Computed values

compound; case; theory; remark; E_B(Mo 3d5/2) (E_F = 0, calibrated to one experimental line) [eV]; molybdenum 3d5/2 core-electron binding energy shift (ΔCEBE) from the same level in the substrate [eV]; Mo 3d5/2 CLS in the initial-state approximation, relative to the substrate peak [eV]; ΔBE_final(Mo 3d5/2) vs. substrate peak [eV]
O(2×1)/Mo(110) with threefold-hollow adsorption at θ_O = 0.5; "surface Mo atom (bonded to O and 10 Mo, and to Zn of the adsorbate; 1.2 Å below the adsorbate-free surface's top heavy atom) beside intact adsorbed ZnEt2, θ = 0.89 nm⁻²"; r2SCAN ΔSCF on r2SCAN+rVV10 geometries; "its lab check passed, but had no case like this; at best metastable, as a reacted form is lower"; 227.94; 0.05; 0.13; -0.08